Computed values

crystal, space group, case, method, remark, result
Co4Al3Si, P4/mmm, -, r2SCAN meta-GGA, without LO-TO splitting, highest-frequency Γ mode without LO–TO splitting 421 1/cm
Heusler MnFe2Si, -, "biaxial ε∥ = -2%, (001) plane", CHGNet 0.3.0 (machine-learned potential), -, E_strained − E_unstrained 1.606 meV atom⁻¹; half-trace of the in-plane stress tensor (compression negative) -1.239 GPa